{"compound": "Ge(100)-p(2×2) (clean, buckled dimers)", "system": "surface Ge atom (bonded to 3 Ge, and to Cl of the adsorbate; 0.5 Å below the adsorbate-free surface's top heavy atom) beside reacted SiH2Cl2 (split into ClH2Si (on Ge) and Cl (on Ge)), surface coverage 0.78 nm⁻²", "method": "PBEsol ΔSCF on r2SCAN+rVV10 geometries", "remark": "its lab check passed, but had no case like this; a 3p hole stands in for the 3d one; other products may be lower", "Ge 3d5/2 binding energy (referenced to the vacuum level of the adsorbate-free surface, calibrated to one measured line) [eV]": 34.27, "Ge 3d5/2 chemical shift referenced to the substrate's own Ge 3d5/2 line [eV]": 0.44}
{"compound": "Si0.5Ge0.5(100)-(2×1), with one H on each dimer atom", "system": "surface Ge atom (bonded to H and 2 Ge, and to C of the adsorbate; 0.1 Å above the adsorbate-free surface's top heavy atom) beside reacted CF2 (inserted into a surface Ge-Si bond), coverage 0.82 per nm²", "method": "r2SCAN ΔSCF on r2SCAN+rVV10 geometries", "remark": "one random arrangement of the alloy; a 3p hole stands in for the 3d one; other products may be lower", "Ge 3d5/2 binding energy (referenced to the vacuum level of the adsorbate-free surface, calibrated to one measured line) [eV]": 34.06, "Ge 3d5/2 chemical shift referenced to the substrate's own Ge 3d5/2 line [eV]": 0.43, "Ge 3d5/2 XPS shift due to initial-state effects, measured from the substrate's own peak [eV]": 0.08, "final-state term of ΔEB(Ge 3d5/2) relative to the substrate peak [eV]": 0.35}